| compound | system | theory | remark | result |
|---|---|---|---|---|
| the gas-phase reaction GaH2(iPr) → GaH3 + propene | - | transition-state theory on PBE0-D3(BJ) | not checked against measurements | log10 of the high-pressure rate constant in s⁻¹ (200 °C) -1.6; log10 of the high-pressure rate constant in s⁻¹ (300 °C) 0.9; log10 of the high-pressure rate constant in s⁻¹ (400 °C) 2.7 |
| amorphous InGaZnO4 of low density (5.24 g/cm³) | In atom (bonded to 5 O; 2.44 Å from the defect) at an O vacancy holding one H (charge +1; as H on metal; the missing O was bonded to 2 In and 1 Ga; nearest metals Ga at 1.8 Å, In at 2.3 Å, In at 2.4 Å, Ga at 3.3 Å and In at 3.4 Å) | HSE06 on r2SCAN geometries | such values missed their lab check, which had only other elements; a learned potential made the glass | quadrupole coupling C_Q of ¹¹⁵In 301 MHz |